Calculated properties

Q: What does HSE06-D3(BJ)//r2SCAN+rVV10 give for the reaction Sr* + 2 F* + 2 PMe3(g) → Sr vacancy + SrF2(PMe3)2(g) at a top Sr atom (originally bonded to 7 F) on SrF₂(111) (1.29 nm² cell) (remark: not checked against measurements)?
A: The overall reaction energy, normalized per atom removed is 5.12 eV.

Q: What does RPBE//r2SCAN+rVV10 give for the reaction Cd* + 2 F* + 2 HNMe2(g) → Cd vacancy + Cd(NMe2)2(g) + 2 HF(g) at a top Cd atom (originally bonded to 7 F) on CdF₂(111) (1.50 nm² cell) (remark: r2SCAN+rVV10 missed its lab check on which materials etch)?
A: The overall reaction energy, normalized per atom removed is 3.87 eV.

Q: What does ωB97M-V//r2SCAN+rVV10 give for the reaction Zn* + 2 F* + 2 Hdmae(g) → Zn vacancy + Zn(dmae)2(g) + 2 HF(g) (dmae = 2-dimethylaminoethoxide) at a top Zn atom (originally bonded to 5 F) on ZnF₂(110) (1.65 nm² cell) (remark: r2SCAN+rVV10 missed its lab check on which materials etch)?
A: The overall reaction energy, normalized per atom removed is 3.50 eV.

Q: What does ωB97M-V//r2SCAN+rVV10 give for the reaction Zr* + 4 F* + SiBr4(g) → ZrF3Br(g) + SiFBr3(g) at the added Zr atom (originally bonded to 6 F) on β-ZrF₄(100) slab with one ZrF₄ unit added (1.54 nm² cell) (remark: r2SCAN+rVV10 missed its lab check on which materials etch)?
A: The overall reaction energy, normalized per atom removed is 1.72 eV.

Task: estimate the rev-vdW-DF2//r2SCAN+rVV10 result for the reaction Pb* + 2 F* + H(Me2amd)(g) → Pb vacancy + PbF(Me2amd)(g) + HF(g) (Me2amd = N,N'-dimethylacetamidinate) at a top Pb atom (originally bonded to 7 F) on (111) surface of β-PbF₂ (1.35 nm² cell) (remark: r2SCAN+rVV10 missed its lab check on which materials etch; may include a rearrangement of the surface; the vacancy's form may be peculiar to r2SCAN+rVV10).
Answer: overall reaction energy, normalized per atom removed 3.42 eV

Q: What does HSE06-D3(BJ)//r2SCAN+rVV10 give for the etch reaction CuCl(s) + HCOOH(g) → Cu(HCOO)(g) + HCl(g) of CuCl (bulk) (F-43m) (remark: only r2SCAN+rVV10 has a lab check's verdict)?
A: The overall reaction energy, normalized per atom removed is 3.31 eV.

Q: What does HSE06-D3(BJ)//r2SCAN+rVV10 give for the reaction Sn* + 4 F* + 3 CH4(g) → Sn vacancy + SnF(CH3)3(g) + 3 HF(g) at a top Sn atom (originally bonded to 5 O and 1 F) on fluorinated (110)-oriented rutile SnO₂ with a surface fluorine concentration of 9.3 atoms nm⁻² (1.29 nm² cell) (remark: r2SCAN+rVV10 missed its lab check on which materials etch; sensitive to the slab's thickness)?
A: The overall reaction energy, normalized per atom removed is 7.42 eV.

Q: What does r2SCAN+rVV10 give for the reaction Al* + 3 F* + 2 CH3COOH(g) → AlF(CH3COO)2(g) + 2 HF(g) at the added Al atom (originally bonded to 5 F) on α-AlF₃(011̄2) plus one AlF₃ unit (1.92 nm² cell) (remark: this method missed its lab check on which materials etch)?
A: The overall reaction energy, normalized per atom removed is 3.07 eV.